the reaction CH3OH* → CH3* + OH* on Rh(111) precovered with 1.3 hfac per nm² (1.57 nm² cell, hfac: hexafluoroacetylacetonate) was studied in harmonic transition-state theory on optB88-vdW//rev-vdW-DF2 (remark: the same calculation in rev-vdW-DF2 missed its lab check on clean surfaces' barriers; the barrier may be too high, as the path starts above the reactants' lowest state), where its 200 °C forward rate constant, log10(k/s⁻¹) equals -8.5, its 300 °C forward rate constant, log10(k/s⁻¹) equals -4.6, its 400 °C forward rate constant, log10(k/s⁻¹) equals -1.9, its 300 °C reverse rate constant per site at unit coverages, log10(k/s⁻¹) equals -4.5 and its log10 of the reactive sticking probability at 300 °C, assuming no blocking by the layer equals -11.3.
Within harmonic transition-state theory on optB88-vdW//rev-vdW-DF2, the reaction MoH2Cp2* → MoHCp2* + H* on Mo(110) precovered with 1.1 (Cp) per nm² (1.75 nm² cell) (remark: the same calculation in rev-vdW-DF2 missed its lab check on clean surfaces' barriers; an adsorbate's ring lies on the surface, and has nearly left its metal; it may split as it lands; may be too fast, as any rise to the separated fragments isn't counted) is found to have a 200 °C forward rate constant, log10(k/s⁻¹) of 12.1, a 300 °C forward rate constant, log10(k/s⁻¹) of 12.3 and a 400 °C forward rate constant, log10(k/s⁻¹) of 12.5.
Within harmonic transition-state theory on rev-vdW-DF2, the reaction cyclo[C(CH3)CH2CH2CH2CH2]* → cyclo[C(CH3)CH2CH2CH2CH]* + H* on Ir(100) (remark: this method missed its lab check on barriers) is found to have a 200 °C forward rate constant, log10(k/s⁻¹) of 11.0, a 300 °C forward rate constant, log10(k/s⁻¹) of 11.3, a 400 °C forward rate constant, log10(k/s⁻¹) of 11.6 and a 300 °C reverse rate constant per site at unit coverages, log10(k/s⁻¹) of 4.2.
Within harmonic transition-state theory on RPBE//rev-vdW-DF2, the reaction Ru(dmpd)2* → Ru(dmpd)* + dmpd* on Ru(10-15) precovered with 5.9 O per nm² (1.69 nm² cell, dmpd: 2,4-dimethylpentadienyl) (remark: the layer rearranges into a higher form than its reference, and a lower one may exist; the search may have missed a lower arrangement of the layer; only an estimate, as no saddle converged; may be too fast, as any rise to the separated fragments isn't counted; DFT didn't follow the whole path; the reactant is unbound in this method, so this means little) is found to have a 200 °C forward rate constant, log10(k/s⁻¹) of 13.0, a 300 °C forward rate constant, log10(k/s⁻¹) of 13.1 and a 400 °C forward rate constant, log10(k/s⁻¹) of 13.1.